Calculated properties

GaN, Ga antisite on the N site (Ga_N), charge -1, spin 1/2, about Cs symmetry, nucleus: Ga with 3 N at 1.97 to 1.98 Å and 1 Ga at 2.20 Å, 2.2 Å from the atom with the most spin by r2SCAN on HSE06 geometries -> quadrupole coupling eQVzz/h of ⁶⁹Ga -26.8 MHz, net spin on the atom (in its Voronoi cell) 0.013 electrons
beta-Ga₂O₃, O–O complex (Oᵢ–Oᵢ), charge +1, spin 1/2, about C1 symmetry, nucleus: Ga with 6 O at 1.92 to 2.08 Å, 2.94 Å from the atom with the most spin by PBEsol on HSE06 geometries (remark: this charge is never the stable one) -> quadrupole coupling eQVzz/h of ⁶⁹Ga -11.6 MHz, net spin on the atom (in its Voronoi cell) -0.002 electrons